rhombohedral Pd₂AgAu (R3m, No. 160)
functional: DFT (r2SCAN)
palladium 4d occupation number per atom: 9.4
mean energy of the filled palladium 4d states measured from the Fermi level: -2.13 eV
silver 4d occupation number per atom: 9.9
mean energy of the filled silver 4d states measured from the Fermi level: -4.46 eV
gold 5d occupation number per atom: 9.7
mean energy of the filled gold 5d states measured from the Fermi level: -4.22 eV